Simulation summary

[r2SCAN with a full core hole] low-density amorphous InGaZnO4 (5.24 g/cm³), O atom (neighbours In at 2.11 Å (which has 6 O), In at 2.16 Å (5 O), In at 2.17 Å (6 O), In at 2.37 Å (6 O)), quenched sample no. 8, free of defects, convolved with a 1 eV broadening function, energies calibrated on the observed peak of ZnO (remark: not checked against measurements; a learned potential made the glass): O K-edge absorption cross section at the 1st of 3 peaks = 1.37 Mb, O K-edge absorption cross section at the 2nd of 3 peaks = 1.03 Mb, absolute height of the 3rd of 3 oxygen K-edge absorption peaks = 0.38 Mb